RPBE gives a single Ag adatom at a B step (with a triangular microfacet) of Os(0001) an energy at the lower step edge relative to the terrace of -0.230 eV. GGA-PBEsol gives a single Al adatom at an Mn-substituted B-type step of Al(111), with every second edge atom replaced by Mn (remark: the added element's arrangement is assumed) an energy at the lower step edge relative to the terrace of -0.979 eV. r²SCAN+rVV10 predicts that a single silver adatom at a close-packed step of Pt(100) (remark: the program warned about an electronic state) has an energy at the lower step edge relative to the terrace of -0.198 eV. RPBE predicts that a single W adatom at an A step (with a square microfacet) of Cu(111) (remark: the adatom is metastable, as it's lower once it enters or rearranges the surface) has an energy at the lower step edge relative to the terrace of -0.976 eV.